Crystal & Case & Theory & ZPE contribution to the adsorption energy of the unreacted adsorbed state [eV] & Difference in zero-point vibrational energy between the product and the separated reactants [eV] \\
\hline
F-terminated Si(100)-(2×1), one F per dimer atom & etch step F2(g) → F (on a further Si and a further Si) + F (on a further Si), with the surface's Si-Si parted (the first reaction of F2 near the Si-Ge back bond of (*Ge)SiF3; once the site has reacted with 2 F2; Ge in place of two of the site's Si neighbours), 1.18 nm² cell & r2SCAN+rVV10 & 0.02 & 0.06 \\